Sc5Mg2Rh2Ga (space group No. 127) was studied in DFT-r2SCAN, where its orbital-resolved DOS at EF for Sc 3d (eV⁻¹ per Sc atom) equals 1.07, its orbital-resolved DOS at EF for Rh 4d (eV⁻¹ per Rh atom) equals 0.19, its orbital-resolved DOS at EF for Ga 4s (eV⁻¹ per Ga atom) equals 0.023 and its orbital-resolved DOS at EF for Ga 4p (eV⁻¹ per Ga atom) equals 0.54.

SnTa3S6 (space group No. 193) was studied in DFT-r2SCAN, where its bulk modulus equals 70 GPa.

Within r2SCAN shifted to the HSE06 gap, AgBS2 (space group No. 4) is found to have a real part of the refractive index for E ∥ a at 589 nm of 2.44, an index of refraction for b-polarized light (589 nm) of 2.57 and a refractive index along c* at a wavelength of 589 nm of 2.81.

CeTh5S6 (space group No. 12) was studied in DFT-r2SCAN, where its total DOS at the Fermi energy calculated with SOC equals 0.67 per eV per atom.

Within DFT-r2SCAN, La2CoAu (space group No. 166) is found to have a width of the energy range where the principal components of Re ε differ in sign of 0.00 eV and an average interband ε₂ between 800 and 2500 nm of 36.

Within DFT-r2SCAN, ScMg4 (space group No. 139) is found to have an average Sc Bader charge of 0.75 e and an average Mg Bader charge of -0.19 e.

FeNiP (space group No. 189) was studied in DFT-r2SCAN, where its calculated bandgap energy equals 0.00 eV.

alpha-alumina was studied in GW (G₀W₀@r2SCAN), where its calculated lowest direct bandgap equals 9.64 eV, its quasiparticle renormalization factor Z at the VBM equals 0.82 and its quasiparticle residue at the bottom of the conduction band equals 0.86. When it is measured, the band gap is 8.7 eV (hR10, ceramic, >99% purity).